Simulation summary

At the r²SCAN-D4//ωB97X-D3(BJ) level, the gas-phase dissociative electron attachment e⁻ + Sc(OH)(OiPr)2 → Sc(OiPr)2 + OH⁻ (remark: not checked against measurements) shows a thermodynamic threshold energy at 0 K of 3.64 eV.
According to ωB97M-V//ωB97X-D3(BJ), the gas-phase channel e⁻ + SiCl3[N(SiMe3)2] → SiCl3⁺ + N(SiMe3)2 + 2 e⁻ (hmds: bis(trimethylsilyl)amido) (remark: not checked against measurements) has a thermodynamic threshold energy at 0 K of 12.67 eV.
According to CCSD(T)//ωB97X-D3(BJ), the gas-phase dissociative electron attachment e⁻ + GaBr3(SMe2) → GaBr3⁻ + Me2S (remark: not checked against measurements) has a thermodynamic threshold energy at 0 K of -0.87 eV.
According to B2GP-PLYP-D3(BJ)//ωB97X-D3(BJ), the gas-phase dissociative ionization e⁻ + TeMe(NEt2) → TeMe + NEt2⁺ (rearranged) + 2 e⁻ (remark: not checked against measurements) has a thermodynamic threshold energy at 0 K of 6.76 eV.
According to ωB97M-V//ωB97X-D3(BJ), the gas-phase ion-pair formation e⁻ + LaEt3 → LaEt2⁺ + C2H5⁻ + e⁻ (remark: not checked against measurements) has a thermodynamic threshold energy at 0 K of 7.59 eV.
According to PBE0-D3(BJ)//ωB97X-D3(BJ), the gas-phase ion-pair formation e⁻ + W(CO)4(thf) → W(CO)4⁻ + THF⁺ + e⁻ (thf: tetrahydrofuran) (remark: not checked against measurements) has a thermodynamic threshold energy at 0 K of 8.55 eV.
At the CCSD(T)//ωB97X-D3(BJ) level, the gas-phase dissociative electron attachment e⁻ + TaF5(NH3) → TaF5⁻ + NH3 (remark: not checked against measurements) shows a thermodynamic threshold energy at 0 K of 0.18 eV.
According to r²SCAN-D4//ωB97X-D3(BJ), the gas-phase dissociative ionization e⁻ + SbMe2(OiPr) → SbMe2⁺ + OiPr + 2 e⁻ (remark: not checked against measurements) has a thermodynamic threshold energy at 0 K of 10.46 eV.
At the PBE0-D3(BJ)//ωB97X-D3(BJ) level, the gas-phase dissociative electron attachment e⁻ + RhCp(vtms)(CO) → RhCp(vtms)⁻ (rearranged) + CO (vtms: vinyltrimethylsilane) (remark: not checked against measurements) shows a thermodynamic threshold energy at 0 K of 0.87 eV.
According to r²SCAN-D4//ωB97X-D3(BJ), the gas-phase ion-pair formation e⁻ + WF6(thf) → WF5(thf)⁺ + F⁻ + e⁻ (thf: tetrahydrofuran) (remark: not checked against measurements) has a thermodynamic threshold energy at 0 K of 8.14 eV.
At the B2GP-PLYP-D3(BJ)//ωB97X-D3(BJ) level, the gas-phase ion-pair formation e⁻ + Ni(OH)(hfac) → Ni(hfac)⁺ + OH⁻ + e⁻ (hfac: hexafluoroacetylacetonato) (remark: not checked against measurements) shows a thermodynamic threshold energy at 0 K of 9.97 eV.
At the ωB97M-V//ωB97X-D3(BJ) level, the gas-phase dissociative electron attachment e⁻ + AsMe2(OtBu) → AsMe(OtBu) + CH3⁻ (remark: not checked against measurements) shows a thermodynamic threshold energy at 0 K of 2.64 eV.